monoclinic Nb2S (C2/m) was studied in SG4 (remark: doubtful: it includes the strain energy of another functional's geometry), where its E_f equals -0.7 eV per atom. Ti5CN4 (I4/mmm) was studied in r²SCAN+rVV10, where its E_f equals -1.9 eV per atom. Within mBEEF, Sc6CoNiIn4 (I4/mmm) (remark: doubtful: it includes the strain energy of another functional's geometry) is found to have an E_f of -0.5 eV per atom. Within PET-MAD-S 1.6 (machine-learned potential), Ca3MgCuSe5 (Imm2) is found to have an E_f of -1.6 eV per atom. YScN2 (I41/amd) was studied in r2SCAN meta-GGA, where its E_f equals -2.0 eV per atom. Within DFT (PBEsol), monoclinic ordered Ir2Si0.75Ge0.25 (Pm) is found to have an E_f of -0.4 eV per atom. tetragonal LaZnSi (I4_1md) was studied in r2SCAN meta-GGA, where its E_f equals -0.7 eV per atom. Within HSE06 hybrid DFT, tetragonal Ti8In (I4/mmm) (remark: doubtful: it includes the strain energy of another functional's geometry) is found to have an E_f of -0.1 eV per atom. Within DFT-LDA, orthorhombic Ca2HfO4 (Pbam) (remark: doubtful: it includes the strain energy of another functional's geometry) is found to have an E_f of -3.7 eV per atom. Within DFT (PBEsol), Zr2PdAl2 (P4/mbm) is found to have an E_f of -0.6 eV per atom. monoclinic BaCdCu4O6 (C2/m) was studied in MACE-MPA-0 (machine-learned potential), where its E_f equals -1.0 eV per atom. Within DFT (PBEsol), Mg2Cd2HgS5 (Cm) is found to have an E_f of -0.9 eV per atom. rhombohedral GaAl3P3Bi (R3m) was studied in r2SCAN meta-GGA, where its E_f equals -0.4 eV per atom. Sr3Zn2Ga (P-3m1) was studied in TM (remark: doubtful: it includes the strain energy of another functional's geometry), where its E_f equals -0.2 eV per atom. Within rev-vdW-DF2, tetragonal LaPd2GaGe (P4/nmm) (remark: doubtful: it includes the strain energy of another functional's geometry) is found to have an E_f of -0.8 eV per atom. Within r2SCAN meta-GGA, rhombohedral Sc3Hf5P8 (R-3m) is found to have an E_f of -1.5 eV per atom. Within r2SCAN meta-GGA, orthorhombic MgCd2Zn2S5 (Imm2) is found to have an E_f of -1.0 eV per atom. Within HSE06 hybrid DFT, cubic Hf4Ta4Mn3Ru5 (P-43m) (remark: doubtful: it includes the strain energy of another functional's geometry) is found to have an E_f of -0.4 eV per atom. Within GAM, MnNiS4 (C2/m) (remark: doubtful: it includes the strain energy of another functional's geometry) is found to have an E_f of 0.1 eV per atom. Within r2SCAN meta-GGA, monoclinic Ag2SbF8 (C2/m) is found to have an E_f of -2.0 eV per atom. Within MACE-MPA-0 (machine-learned potential), tetragonal Ba3SrAu8Al4Sn4 (I4mm) is found to have an E_f of -0.6 eV per atom. monoclinic Al8P5Bi2As (Pm) was studied in vdW-DF2 (remark: doubtful: it includes the strain energy of another functional's geometry), where its E_f equals -0.5 eV per atom. Zn2SeO3 (Pn-3m) was studied in DFT-LDA, where its E_f equals -0.2 eV per atom. orthorhombic Hf3CSb (Cmcm) was studied in r2SCAN meta-GGA, where its E_f equals -0.8 eV per atom. monoclinic TlCl3 (C2/m) was studied in r²SCAN+D3(BJ), where its E_f equals -0.9 eV per atom. As measured, it has a formation enthalpy of -315.1 kJ/mol, or -0.8164 eV/atom (monoclinic, 298 K). MgCd2ZnTe3S (Cm) was studied in r2SCAN meta-GGA, where its E_f equals -0.7 eV per atom. AlIn2B3P3Sb3 (P31m) was studied in BEEF-vdW, where its E_f equals 0.1 eV per atom. Cu2Sn3 (P63/mmc) was studied in r²SCAN+rVV10 (remark: doubtful: it includes the strain energy of another functional's geometry), where its E_f equals 0.0 eV per atom. IrAl3 (P63/mmc) was studied in HSE06 hybrid DFT (remark: doubtful: it includes the strain energy of another functional's geometry), where its E_f equals -0.8 eV per atom. orthorhombic Ti2NbAl3 (Cmmm) was studied in optB86b-vdW (remark: doubtful: it includes the strain energy of another functional's geometry), where its E_f equals -0.4 eV per atom. Within HSE06 hybrid DFT, Sc4TlIn3Se8 (R-3m) is found to have an E_f of -1.4 eV per atom. Pd3Au3Cu2 (Immm) was studied in r2SCAN meta-GGA, where its E_f equals -0.1 eV per atom.